Calculated properties

Within r²SCAN+U shifted to the HSE06 gap, LuMnF6 [I4/mmm, no. 139] is found to have a refractive index at long wavelengths of 1.45, an electronic permittivity of 2.11, a refractive index at 589 nm of 1.47, a birefringence at long wavelengths of 0.064, a birefringence at 589 nm of 0.076 and a Abbe number of 36.
CmIBr2 [C2/m, no. 12] was studied in r²SCAN+rVV10 shifted to the HSE06 gap, where its refractive index at long wavelengths equals 1.91, its electronic permittivity equals 3.66, its refractive index at 589 nm equals 1.96, its birefringence at long wavelengths equals 0.064, its birefringence at 589 nm equals 0.075 and its Abbe number equals 26.